DFT results

At the PET-OMAD-S (machine-learned potential) level, Sr2MgWO6 (space group I4/m) (-3% biaxial strain in the (001) plane, other dimensions held) shows a strain energy E_s of 23.26 meV per atom and a mean in-plane stress σ_∥ (positive = tensile) of -10.93 GPa.